DFT results

Formula, Symmetry, Case, Functional, Result
chalcopyrite copper gallium selenide, -, +0.8% biaxial strain in the (110) plane, DFT (r2SCAN), median energy of optical transitions 4.165 eV; energy relative to the unstrained structure 1.109 meV/atom; mean in-plane normal stress in the tension-positive convention 1.060 GPa
trigonal TiS2O6, "P-3m1, trigonal", -, HSE06+BSE, median energy of optical transitions 5.212 eV
Pb2SnZnS4, Pm, -, TASK, median energy of optical transitions 5.885 eV
tetragonal TeSe2, "P4_12_12, tetragonal", -, HSE06+BSE, median energy of optical transitions 2.585 eV